Simulation summary

## L10 AuCu in P4/mmm, Cd substituting for Au, 1 in 16
PET-OMAD-S (machine-learned potential) results
substitution energy: 0.1 eV

## Au$_8$SiGeO$_8$ in P-4
DFT-PBEsol results
remark: doubtful: two programs disagree under PBEsol
Debye temperature derived from elastic moduli: 122.6 K

## orthorhombic SrCuO$_2$, $\mathrm{Na_{Sr}}$, 1 in every 8 substituted
hybrid DFT (HSE06) results
remark: doubtful: it includes the strain energy of another functional's geometry
substitution energy: 3.0 eV

## WPd$_3$Au in Cm
EAM (force field) results
K$_0$: 158 GPa